Computed values

Crystal	System	Method	Remark	Result
gas-phase reaction SiH3(NsBu2) → SiH2 + HNsBu2	-	ωB97M-V//PBE0-D3(BJ)	not checked against measurements	reaction enthalpy ΔH_r at T = 298 K 261.4 kJ/mol; ΔG_rxn at 298 K and 1 bar 212 kJ/mol; ΔG_rxn at 500 K and 1 bar 178 kJ/mol; ΔG_rxn at 700 K and 1 bar 144 kJ/mol
gas-phase reaction MoCpMe(CO)3 + H2 → MoCpH(CO)3 + CH4	-	CCSD(T)//PBE0-D3(BJ)	not checked against measurements	reaction enthalpy ΔH_r at T = 298 K -89.0 kJ/mol
bimolecular oxidative-addition reaction between Ni(CO)3(g) and SiH2Cl2(g) producing NiH(SiHCl2)(CO)3(g)	-	r²SCAN-D4//ωB97X-D3(BJ)	the same calculation in ωB97M-V missed its lab check on transition metals' reaction enthalpies; the bond is only partly broken in the product	enthalpy change of the reaction at 298 K -39.2 kJ/mol
the gas-phase abstraction CuCl + SiH3 → Cu + SiH3Cl	-	r²SCAN-D4//ωB97X-D3(BJ)	the same calculation in ωB97M-V missed its lab check on transition metals' reaction enthalpies	enthalpy change of the reaction at 298 K -79.8 kJ/mol
CuCl + CH3 → Cu + CH3Cl abstraction channel in the gas phase	-	PW6B95-D3(BJ)//ωB97X-D3(BJ)	the same calculation in ωB97M-V missed its lab check on transition metals' reaction enthalpies	enthalpy change of the reaction at 298 K 0.8 kJ/mol
gas-phase reaction BMe2(OEt) → BMe2(OH) + C2H4	-	ωB97M(2)//PBE0-D3(BJ)	not checked against measurements	reaction enthalpy ΔH_r at T = 298 K 60.0 kJ/mol
gas-phase reaction Mg(nPr)2 → MgH(nPr) + propene	-	ωB97M-V//PBE0-D3(BJ)	not checked against measurements	reaction enthalpy ΔH_r at T = 298 K 87.3 kJ/mol; ΔG_rxn at 298 K and 1 bar 37 kJ/mol; ΔG_rxn at 500 K and 1 bar -1 kJ/mol; ΔG_rxn at 700 K and 1 bar -39 kJ/mol
gas-phase reaction ZrCl3(NEtMe) → ZrCl3(NHMe) + C2H4	-	PBE0-D3(BJ)	not checked against measurements	reaction enthalpy ΔH_r at T = 298 K 103.0 kJ/mol; ΔS_rxn at 298 K and 1 bar 167 J/(mol K)
gas-phase reaction Ru(EtCp)(dmpd) + H2 → Ru(dmpd)H + EtCpH	dmpd: 2,4-dimethylpentadienyl	PBE0-D3(BJ)	not checked against measurements	reaction enthalpy ΔH_r at T = 298 K 290.2 kJ/mol; ΔS_rxn at 298 K and 1 bar 86 J/(mol K)
gas-phase reaction Zn(C2H5)(dmap) → Zn(dmap) + C2H5	dmap: 1-dimethylamino-2-propoxide	ωB97M(2)//PBE0-D3(BJ)	not checked against measurements	reaction enthalpy Δ_rH at T = 298 K 291.5 kJ/mol
gas-phase reaction Pd(acac)2 + H2 → PdH(acac) + Hacac	acac: acetylacetonato	r²SCAN-D4//PBE0-D3(BJ)	not checked against measurements	reaction enthalpy ΔH_r at T = 298 K 162.9 kJ/mol
the gas-phase protolysis IrCp(CO)2 + CH3OH → Ir(CH3O)(CO)2 + CpH	-	r²SCAN-D4//ωB97X-D3(BJ)	the same calculation in ωB97M-V missed its lab check on transition metals' reaction enthalpies	enthalpy change of the reaction at 298 K 134.2 kJ/mol
the gas-phase reaction Ru(PF3)5 → Ru(PF3)4 + PF3	-	r²SCAN-D4//PBE0-D3(BJ)	the same calculation in ωB97M-V missed its lab check	reaction enthalpy Δ_rH at T = 298 K 183.2 kJ/mol
the gas-phase reaction BH2N(CH3)2 → BH2NCH3 + CH3	-	optB88-vdW//PBE0-D3(BJ)	not checked against measurements	reaction enthalpy Δ_rH at T = 298 K 345.7 kJ/mol
the gas-phase oxidative addition RuCl2(CO)2 + H2 → RuH2Cl2(CO)2	-	ωB97M-V//ωB97X-D3(BJ)	this method missed its lab check on transition metals' reaction enthalpies; a species has a lower, rearranged form	enthalpy change of the reaction at 298 K -12.1 kJ/mol; reaction Gibbs energy Δ_rG at 100 °C and 1 bar 32.2 kJ/mol; reaction Gibbs energy Δ_rG at 200 °C and 1 bar 44.2 kJ/mol; reaction Gibbs energy Δ_rG at 300 °C and 1 bar 56.4 kJ/mol; reaction Gibbs energy Δ_rG at 400 °C and 1 bar 68.5 kJ/mol
gas-phase reaction Al(iPr-amd)I2 → Al(CH3CH(CH3)NC(CH3)NCHCH3)I2 + CH3	iPr-amd: N,N'-diisopropylacetamidinate	CCSD(T)//PBE0-D3(BJ)	not checked against measurements	reaction enthalpy Δ_rH at T = 298 K 332.6 kJ/mol
gas-phase reaction SiH3(OH) → SiH2 + H2O	-	r²SCAN-D4//PBE0-D3(BJ)	not checked against measurements	reaction enthalpy ΔH_r at T = 298 K 326.7 kJ/mol
gas-phase reaction CoI2 → Co + I2	-	RPBE//PBE0-D3(BJ)	not checked against measurements; spin-orbit coupling is treated only roughly	reaction enthalpy Δ_rH at T = 298 K 374.2 kJ/mol
gas-phase reaction SiH2Br2 → SiH2Br + Br	-	ωB97M-V//PBE0-D3(BJ) in PySCF	not checked against measurements	reaction enthalpy Δ_rH at T = 298 K 383.6 kJ/mol
the gas-phase reaction PtO → Pt + O	-	optB88-vdW//PBE0-D3(BJ)	not checked against measurements; spin-orbit coupling is treated only roughly; a ground state's spin is unsure	reaction enthalpy Δ_rH at T = 298 K 436.6 kJ/mol
the gas-phase reaction Ta(NEt2)5 + NH3 → Ta(NH2)(NEt2)4 + HNEt2	-	PBE0-D3(BJ)	not checked against measurements	reaction enthalpy ΔH_r at T = 298 K -8.7 kJ/mol; ΔS_rxn at 298 K and 1 bar 58 J/(mol K)
the gas-phase reaction MoOF4 + Si(OH)(NH2)3 → MoO(OSi(NH2)3)F3 + HF	second reactant: a molecular model of a silanol on nitride; surface modeled: silicon nitride	PW6B95-D3(BJ)//ωB97X-D3(BJ) (ωB97X-V for some structures)	not checked against measurements; the new group bends back onto the metal, which a surface may not allow	enthalpy change of the reaction at 298 K -48.7 kJ/mol
gas-phase abstraction Cu(iPr-amd) + CH3 → Cu(CH3CH(CH2)NC(CH3)NCH(CH3)CH3) + CH4	iPr-amd: N,N'-diisopropylacetamidinate	PBE0-D3(BJ)//ωB97X-D3(BJ)	the same calculation in ωB97M-V missed its lab check on transition metals' reaction enthalpies	enthalpy change of the reaction at 298 K -51.2 kJ/mol
the gas-phase insertion Al(CH3)2Cl + SiF2 → Al(SiF2CH3)(CH3)Cl	-	r²SCAN-D4//ωB97X-D3(BJ)	-	enthalpy change of the reaction at 298 K -146.1 kJ/mol